First-principles data

HSEsol gives SO3 in P-421c (at 2 GPa) a calculated energy gap of 7.57 eV.

mBEEF predicts that Ca<sub>7</sub>In<sub>3</sub>O<sub>2</sub> in Cmmm has a calculated energy gap of 0.00 eV.

HSEsol gives Sc<sub>3</sub>In<sub>2</sub>N<sub>5</sub> in Immm ((100) in-plane biaxial strain of -1.5%) a calculated energy gap of 1.99 eV.

TASK predicts that Y<sub>2</sub>S<sub>2</sub>Se in Immm has a calculated energy gap of 3.00 eV.